Calculated properties

- TiPdGe [P-62m], (10-10) surface, 15.4 Å film: PBE density of electronic states g(E) within roughly 0.2 eV on either side of the Fermi level 0.763 states/eV per atom
- Ni2 Pt1 [P2/m], (001) face, 12.5 Å film: PBEsol density of electronic states g(E) within roughly 0.2 eV on either side of the Fermi level 1.675 states/eV per atom, degree of spin polarisation around E_F -65.18 %, highest spin moment of any atom 0.791 μ_B
- C40 NbSi2 [P6_422], (0001) face, 11.0 Å film: PBE density of electronic states g(E) within roughly 0.2 eV on either side of the Fermi level 0.794 states/eV per atom
- C2 Ta1 V1 [R-3m], (10-10) face, 5.3 Å film: PBEsol density of electronic states g(E) within roughly 0.2 eV on either side of the Fermi level 0.498 states/eV per atom
- C54 TiGe2 [Fddd], (001) face, 6.6 Å film: PBE density of electronic states g(E) within roughly 0.2 eV on either side of the Fermi level 1.047 states/eV per atom
- Ni6 Pt1 [C2/m], (100) face, 14.9 Å film: LDA density of electronic states g(E) within roughly 0.2 eV on either side of the Fermi level 1.659 states/eV per atom, degree of spin polarisation around E_F -72.50 %, highest spin moment of any atom 0.758 μ_B
- rocksalt CdO, (110) face, 9.9 Å film: PBEsol+SOC density of electronic states g(E) within roughly 0.2 eV on either side of the Fermi level 0.185 states/eV per atom
- MnP-type PdSi [Pnma], (010) face, 6.9 Å film: rev-vdW-DF2 density of electronic states g(E) within roughly 0.2 eV on either side of the Fermi level 0.377 states/eV per atom
- Al2 Cu2 Ga1 [P3m1], (11-20) face, 6.2 Å film: PBEsol (remark: doubtful) density of electronic states g(E) within roughly 0.2 eV on either side of the Fermi level 0.267 states/eV per atom
- Ag1 As1 Fe1 [P4/nmm]: PBE (remark: doubtful) density of electronic states g(E) within roughly 0.2 eV on either side of the Fermi level 0.439 states/eV per atom
- C1 Nb2 [P-3m1], (11-20) face, 4.7 Å film: PBE density of electronic states g(E) within roughly 0.2 eV on either side of the Fermi level 0.856 states/eV per atom
- La1 Si1 Y1 [I4/mmm], (100) face, 4.4 Å film: PBEsol density of electronic states g(E) within roughly 0.2 eV on either side of the Fermi level 1.409 states/eV per atom
- alpha-WSi2: PBE (remark: doubtful) density of electronic states g(E) within roughly 0.2 eV on either side of the Fermi level 0.090 states/eV per atom
- In5 Sn1 [C2/m]: PBEsol density of electronic states g(E) within roughly 0.2 eV on either side of the Fermi level 0.461 states/eV per atom
- NbMo [I41/amd], (110) surface, 4.5 Å film: optB88-vdW (remark: doubtful: the k-mesh, or the interpolation on it, may be too coarse) density of electronic states g(E) within roughly 0.2 eV on either side of the Fermi level 1.288 states/eV per atom
- Cl6 K2 Mo1 [Fm-3m], (111) face, 5.6 Å film: PBEsol density of electronic states g(E) within roughly 0.2 eV on either side of the Fermi level 0.653 states/eV per atom, degree of spin polarisation around E_F 100 %, highest spin moment of any atom 1.277 μ_B